compound; system; functional; remark; result
amorphous indium gallium zinc oxide with an atomic ratio of In:Ga:Zn = 1:2:1; O atom (of those within 4 Å) whose 1s level changes most at an O vacancy (charge +2); r2SCAN ΔSCF; "not checked against measurements; a learned potential made the glass; without the cell's charged background, about 0.2 eV higher per unit of positive charge; some sites include a lasting rearrangement of the glass"; "O 1s XPS binding-energy shift from the element's mean in the defect-free film (16-site average) 0.35 eV; lowest of 16 site-resolved oxygen 1s binding-energy shifts, with the oxygen mean in the defect-free film taken as zero -0.48 eV; O 1s BE shift vs. the defect-free film's O mean (highest of 16 sites) 0.95 eV"
amorphous In₃GaZn₂O₈ with an amorphous HfO₂ overlayer; "O atom (bonded to 3 Hf at 2.04 to 2.16 Å; 6.0 Å into the amorphous HfO2 from the interface) in a stack"; r2SCAN ΔSCF on HSE06 geometries; "atoms' shifts narrowly missed their lab check; one small model of the interface; includes this model's interface dipole"; O 1s CLS vs. mean BE inside a-In₃GaZn₂O₈ -0.51 eV